Computed values

RhIrGa2 (P4/mmm)
functional: LDA
magnetic moment per atom: 0.00 Bohr magnetons per atom

yttrium zirconium fluoride (YZrF7) (P2_1, no. 4)
functional: r2SCAN
magnetic moment per atom: 0.00 Bohr magnetons per atom

Li3(SO4)Br (P6_3mc, no. 186)
functional: r2SCAN
V/N: 13.4 A^3/atom

NbMoAs2S4 (R3m, no. 160)
functional: r2SCAN
remark: the magnetic order is undecided
magnetic moment per atom: 0.00 Bohr magnetons per atom